crystal, symmetry, case, theory, remark, result
SnSiO4, C2, -, revPBE, doubtful, hole effective mass mh* harmonically averaged over directions 6.551 m_0
spinel cadmium aluminate, Fd-3m, uniaxial strain ∥ [001]: -1.6%, LDA (VWN), -, computed smallest direct gap 2.729 eV
Si4C3Ge, Amm2, -, PET-OMAD-S (machine-learned potential), -, E_form 0.15 eV/atom
SrHgPCl, Pmm2, -, PW91, -, E_form -1.12 eV/atom
Y2GaAs3, P-6m2, -, DFT (PBEsol), -, atomic volume 22.7 Å^3/atom
MgCd4S4Se, R3m, -, PW91, -, E_form -0.85 eV/atom
Li3Co3VO8, C2/m, -, PBE+U, -, unit-cell parameter a 9.892 angstrom; cell length b 5.641 angstrom; cell length c 5.856 angstrom; cell angle beta (conventional cell) 123.9 deg
Mg3Ag2S4, P-43m, -, DFT (PBEsol), doubtful, static dielectric constant 10.1
Hg5Se2Te3, R3m, -, r2SCAN meta-GGA, -, atomic volume 33.1 Å^3/atom
Co3RuSi4, R3, -, DFT (PBEsol), -, E_form -0.69 eV/atom
Ge11Si3, Cm, -, r2SCAN meta-GGA, -, atomic volume 22.2 Å^3/atom
CuSn2ZnO4, I4mm, -, PBE+D3(BJ), -, density ρ 5.529 g/cm3; average nearest-neighbour interatomic distance 2.034 angstrom; unit-cell parameter a 5.458 angstrom; cell length c 8.679 angstrom; average Cu-site bond length (4 nearest neighbors) 1.950 angstrom
ScBiO2Te, I4mm, (110)-plane biaxial strain: -1%, DFT (PBEsol), -, ε⊥ (normal to the (110) plane) 0.544 %
Sc2InGaO6, R3, (0001)-plane biaxial strain: +1.5%, r2SCAN+rVV10, -, conduction-band effective mass 0.43 m_0
wurtzite gallium nitride, P63mc, "[0001], [11-20] shear strain component = +3.6%", DFT (PBE), -, E_strained − E_unstrained 4.246 meV/atom; shear stress component 3.211 GPa
In3GaBi4, Cm, -, PET-OMAD-S (machine-learned potential), -, atomic volume 36.3 Å^3/atom